[HSE06-D3(BJ)//r²SCAN+rVV10] α-cristobalite SiO₂ cut along the (101) plane and hydroxylated to 4.9 Q³ Si–OH groups per nm², etch step (*O)3GeF + HCl(g) → (*O)2GeClF + *OH (HCl breaking the Ge-O back bond; Ge in place of the reacting Si atom), in-plane cell area of 1.63 nm² (remark: not checked against measurements): energy change on adsorption of the intact reactant (negative if bound) = -0.29 eV, energy of the product state with respect to the non-interacting reactants = 0.04 eV, energy change on forming the product from the separated reactants at the most favourable site identified = -0.37 eV
[r²SCAN+rVV10] Si(111), with one OH on each top Si atom, etch step (*Si)3Si(OH) + HF(g) → (*Si)3SiF + H2O(g) (HF replacing OH), 1.15 nm² cell (remark: not checked against measurements): energy of adsorption before the reaction step (negative if bound) = -0.80 eV, net reaction energy including product desorption, relative to the separated reactants = -0.32 eV, reaction energy with products still adsorbed, relative to the separated reactants = -0.64 eV, desorption energy of the volatile product = 0.32 eV